Simulation summary

Within DFT (r2SCAN), the 12 Zn atoms in a-GaZnO (Ga:Zn = 5:1) (defect-free quenched configuration #6) (remark: not checked against measurements; a learned potential made the glass) is found to have a standard deviation over atoms of the initial-state Zn 1s shift of 0.29 eV, a lowest initial-state Zn 1s binding-energy shift (relative to their mean) of -0.49 eV and a highest initial-state Zn 1s binding-energy shift (relative to their mean) of 0.38 eV.